First-principles data

crystal, symmetry, system, theory, remark, result, experimental value
Cd2InGaGe2N6, Pna21, -, r2SCAN, -, net spin moment 0.00 μB/atom, -
Zr2N2Po, P21/c, -, r2SCAN, -, volume per atom 19.1 Å³ per atom, -
Li3AgBi4Se8, R-3m, -, DD-r2SCANH with spin-orbit coupling, -, difference between the lowest direct and fundamental band gaps (E_dir − E_g) in DD-r2SCANH 0.45 eV, -
Mg7Zn2As2Te6, P-3m1, -, DD-r2SCANH with spin-orbit coupling, -, difference between the lowest direct and fundamental band gaps (E_dir − E_g) in DD-r2SCANH 0.20 eV, -
TlScW2O8, P2/c, -, HSE06, -, calculated band gap 3.70 eV, -
Bi8Cu7S15, Pm, -, r2SCAN, -, net spin moment 0.00 μB/atom, -
BaAl2C2, I4/mmm, -, r2SCAN, -, K_0 96 GPa, -
brannerite-type ZnV2O6, C2/m, -, DD-r2SCANH with spin-orbit coupling, -, difference between the lowest direct and fundamental band gaps (E_dir − E_g) in DD-r2SCANH 0.03 eV, -
Hf7Zr8WO32, I-42m, -, r2SCAN, the magnetic order is undecided, "maximum magnetic moment on an individual atom 0.92 μB; magnetic polarization J 0.04 T; lowest energy among non-FM spin configurations, referenced to FM 0.0 meV per magnetic atom", -
ScNi4Sn, F-43m, -, PBEsol, -, E_form -0.45 eV per atom, -
tantalum disilicide, Cmcm, -, r2SCAN, -, net spin moment 0.00 μB/atom, -
Ag6Ge2SiS9, Cc, -, r2SCAN+rVV10, -, net spin moment 0.00 μB/atom, -
Pr3Pt3Sb4, I-43d, -, r2SCAN, -, E_form -1.14 eV per atom, -
Cu2Zn2Ge3I12, P-1, -, r2SCAN+rVV10, -, shear modulus 9 GPa; elastic modulus (E) 23 GPa, -
ThMo2O8, I4/m, -, r2SCAN, -, mass per unit volume 4.51 g/cc; formation energy with respect to competing phases 8 meV/atom; E_coh 6.33 eV per atom, "ThMo2O8 (β (orthorhombic, low-temperature), Pbca): density 5.01 g/cm³"
V4Mn3Al, Im-3m, -, r2SCAN, -, shear modulus 79 GPa; elastic modulus (E) 183 GPa, -
(211)-oriented Mn5Co24 surface, I-43m, -, r2SCAN, -, surface formation energy 2.42 J/m2, -
SrCaNCl, P21/m, -, r2SCAN+rVV10, -, K_0 60 GPa, -
Co3Ga2B3, Cmcm, -, r2SCAN, -, K_0 176 GPa, -
Sr2La2O5, Cmce, -, HSE06, -, net spin moment 0.00 μB/atom, -
(321)-oriented TaW7 surface, Im-3m, -, r2SCAN, -, surface formation energy 3.82 J/m2, -
CsGdF4, P21/m, -, r2SCAN, -, calculated band gap 6.45 eV, -
CaEu2Zn, P4/mmm, -, r2SCAN, -, "maximum magnetic moment on an individual atom 6.95 μB; magnetic polarization J 0.00 T; abs(P(E_F)) 0.00 %; lowest energy among non-FM spin configurations, referenced to FM -48 meV per magnetic atom", -
irarsite (IrAsS), P213, substitutional Ge on the As site, "the study of a defect (r2SCAN+rVV10, against HSE06's band edges)", -, ΔE_f of the defect at midgap under optimal growth conditions for its formation 0.20 eV, -
Li6Zn3Ga2WS12, P222, -, HSE06, -, calculated minimum vertical gap between the valence and conduction bands 1.15 eV, -
(210)-oriented NaLi3TiTeSe3 surface, P212121, -, r2SCAN+rVV10, perhaps lowered by a distortion, surface formation energy 0.35 J/m2, -
CuH2S4, C2/m, -, r2SCAN+rVV10, -, K_0 22 GPa, -
Co2BeSi, Fm-3m, -, "a learned potential, on slabs that it relaxed and DFT didn't", -, "average surface energy of the equilibrium crystal shape from slabs relaxed with a machine-learned potential rather than DFT 2.78 J/m2; fractional contribution of the dominant facet family to the Wulff surface area, using MLFF-relaxed rather than DFT-relaxed slabs 82 %; flatness of the Wulff polyhedron based on surface slabs relaxed only with a machine-learned force field 1; equilibrium morphology elongation (slabs optimised with an ML potential, not with DFT) 1; Wulff particle sphericity Ψ (surface slabs relaxed by a machine-learning force field, not DFT) 0.94", -
CoOs2Au2Al4, I4/mmm, -, r2SCAN, -, "maximum magnetic moment on an individual atom 0.87 μB; magnetic polarization J 0.00 T; abs(P(E_F)) 0.00 %; lowest energy among non-FM spin configurations, referenced to FM -11 meV per magnetic atom", -
CuZn2ScO4, P-3m1, -, r2SCAN, -, ε_∞ (r2SCAN) 4.61, -
La3AsTe3, P213, -, r2SCAN+rVV10, -, calculated band gap 1.07 eV, -
(100)-oriented Y2Pd6B surface, Fm-3m, -, r2SCAN, -, surface formation energy 1.51 J/m2, -